First-principles data

| Formula | Symmetry | Case | Method | Result | experiment |
|---|---|---|---|---|---|
| WMo3O12 | P1, No. 1 | (001) plane strained biaxially by +3%, remaining dimensions unchanged | DFT (r2SCAN) | computed minimum direct band gap 1.770 eV | - |
| AlBNP | Pmc21 | +3% biaxial strain in the (100) plane | WC | computed minimum direct band gap 0.913 eV | - |
| SnCrO4 | P213, No. 198 | - | hybrid DFT (HSE06) | computed minimum direct band gap 3.030 eV; direction-averaged hole mass m_h (harmonic mean) 2.717 m_0 | - |
| Al5P2As2Sb | I-4m2, No. 119 | - | SCAN | computed minimum direct band gap 1.402 eV | - |
| SiS2 | P6322 | - | DFT (r2SCAN) | computed minimum direct band gap 2.071 eV | - |
| Hf4Sr3BaO12 | P4/mmm, No. 123 | - | DFT (r2SCAN) | computed minimum direct band gap 4.511 eV | - |
| Al2ScYN4 | C2/m, No. 12 | - | N12-SX | computed minimum direct band gap 2.815 eV | - |
| Sn2Pb2SSe3 | Pmm2, No. 25 | - | hybrid DFT (HSE06) | computed minimum direct band gap 0.275 eV | - |
| CuLi4NBrCl | Imm2, No. 44 | biaxial ε_∥ = -0.5%, (010) plane | DSH | computed minimum direct band gap 3.819 eV | - |
| GaPS2Se2 | C2, No. 5 | - | DFT (r2SCAN) | computed minimum direct band gap 2.350 eV | - |
| TaGaSrO5 | C2/c, No. 15 | - | hybrid DFT (HSE06) | computed minimum direct band gap 5.315 eV; direction-averaged hole mass m_h (harmonic mean) 2.501 m_0 | - |
| Zn3Mg2S4Se | R3m, No. 160 | at the lattice parameters of Mg2Cd3S4Se | DFT (LDA) | computed minimum direct band gap 1.112 eV | - |
| SnCdAgCuS2Te2 | C2, No. 5 | - | HISS | computed minimum direct band gap 0.970 eV | - |
| YAcNa2Se4 | P2/m, No. 10 | - | DFT (r2SCAN) | computed minimum direct band gap 2.523 eV | - |
| Ba4CaTe5 | I4/mmm | - | rVV10 | computed minimum direct band gap 1.453 eV | - |
| Ta2ScLaO8 | C2, No. 5 | biaxial ε_∥ = -1%, (100) plane | GW (G0W0@HSE06) | computed minimum direct band gap 6.045 eV | - |
| BeO | P42/mnm | +2.4% biaxial strain in the (100) plane | WC | computed minimum direct band gap 6.826 eV | unstrained BeO (P63mc): band gap = 10.6 eV |
| RbScO2 | P63/mmc | at 3 GPa | DFT (LDA) | computed minimum direct band gap 3.796 eV | - |
| SnSi4 | Imm2, No. 44 | at the lattice parameters of GeSi4 | hybrid DFT (HSE06) | computed minimum direct band gap 0.730 eV | - |
| Pb4SSe2Te | R3m, No. 160 | - | mTASK | computed minimum direct band gap 1.566 eV | - |
| Zn2MgSe3 | I-4m2, No. 119 | biaxial ε_∥ = -2%, (001) plane | hybrid DFT (HSE06) | computed minimum direct band gap 2.773 eV | - |
| ZnCd5STe5 | P3m1, No. 156 | - | DD-RSH-CAM | computed minimum direct band gap 1.414 eV | - |
| ZnCdTl2F6 | P4/mmm, No. 123 | biaxial ε_∥ = +2.4%, (001) plane | DD-RSH-CAM+SOC | computed minimum direct band gap 6.505 eV | - |
| bismuth phosphate | Cmcm, No. 63 | - | GW (G0W0@PBEsol) | computed minimum direct band gap 5.600 eV | - |
| SnZnAu2S4 | I-42m, No. 121 | - | hybrid DFT (HSE06) | computed minimum direct band gap 0.382 eV; direction-averaged hole mass m_h (harmonic mean) 0.169 m_0 | - |
| CdAg2SiSe2Te2 | C2, No. 5 | - | PBEsol+D3 | computed minimum direct band gap 0.322 eV | - |
| zinc tin phosphide | P-4m2, No. 115 | - | GW (G0W0@HSE06) | computed minimum direct band gap 1.534 eV | ZnSnP2 (I-42d): band gap = 1.66 eV |
| GaSc3N4 | C2/m, No. 12 | - | HSEsol | computed minimum direct band gap 2.313 eV | - |
| BiScCd2O6 | R3, No. 146 | - | MS1 | computed minimum direct band gap 1.616 eV | - |
| calcium peroxide | C2/c, No. 15 | - | TASK | computed minimum direct band gap 4.114 eV | - |
| γ-indium monoselenide | - | - | revM06 | computed minimum direct band gap 2.470 eV | smallest direct gap = 1.35 eV (rhombohedral) |
| Al2NP | Pmn21, No. 31 | biaxial ε_∥ = -1.5%, (001) plane | DFT-PBEsol | computed minimum direct band gap 0.158 eV | - |